DFT results

Q: What does rev-vdW-DF2 give for the band of the Al-N stretch of NH2 bonded to Al (mixed with the motion of the slab's own bonds; rock of NH2 bonded to Al; 4 modes per cell) at the reacting site before the step N-H* + Hf(NMe2)4 → N-Hf(NMe2)3* + HNMe2 on AlN(10-10) surface with each top-layer Al capped by one NH<sub>2</sub> and each top-layer N by one H (in-plane cell area of 0.9 nm²) (remark: not checked against measurements)?
A: The integrated IR absorption intensity per cell, polarised along the surface normal is 9.7 km/mol.